Computed values

ωB97M-V with measured sublimation enthalpies gives the reaction Rh(acac)3(g) + 3 AlH3(N(CH3)3)(g) → Rh(s) + 3 AlH2(acac)(g) + 3 N(CH3)3(g) + 3/2 H2(g) (acac: acetylacetonate) (remark: this method missed its lab check) an enthalpy of reaction at 298 K of -4.67 eV.
CCSD(T) with measured sublimation enthalpies gives the reaction Mo(CH2CHCH2)Cp(CO)2(g) → Mo(s) + CH2CCH2(g) + 5/2 C2H2(g) + 2 CO(g) + 1/2 H2(g) an enthalpy of reaction at 298 K of 7.03 eV.
ωB97M(2) with measured sublimation enthalpies gives the reaction Ru(cymene)(chd)(g) + 16 HCOOH(g) → Ru(s) + 32 CO(g) + 27 H2(g) (chd: 1,3-cyclohexadiene, cymene: p-cymene) (remark: the same calculation in ωB97M-V missed its lab check) an enthalpy of reaction at 298 K of 25.77 eV.
CCSD(T) with measured sublimation enthalpies gives the reaction Ir(MeCp)(cod)(g) + 75/2 O3(g) → Ir(s) + 14 CO2(g) + 75/2 O2(g) + 19/2 H2O(g) (cod: 1,5-cyclooctadiene) an enthalpy of reaction at 298 K of -138.72 eV.